{"compound": "Zr2Pt3Se10", "space_group": "C2/m", "system": "nanosheet, 1L nanosheet", "method": "LDA", "remark": "doubtful", "average electron effective mass [mₑ]": 0.39}